| Crystal | Space group | Case | Functional | Remark | Result |
|---|---|---|---|---|---|
| MgCdSSe | P4/mmm | (110) surface, 13.6 Å film | HISS | doubtful: this k-mesh is coarse for a metal | electron affinity (EA) 4.40 eV |
| TaNb2(001) | I4/mmm, #139 | d_slab = 14.8 Å | MS-PBEl | doubtful: it includes the strain energy of another functional's geometry | surface energy γ 2.40 J m-2 |
| PoSe3(001) | Im-3m, #229 | d_slab = 17.6 Å | WC | - | calculated band gap 0.00 eV |
| Sr2OPo | P4/nmm, #129 | - | r2SCAN meta-GGA | - | cell parameter a 4.839 Å; c-axis length 9.657 Å |